Within r2SCAN, tetragonal Nb2PdGa intermetallic (space group No. 123) is found to have a width of hyperbolic range of 0.00 eV and a mean interband ε2 from 800 to 2500 nm of 46.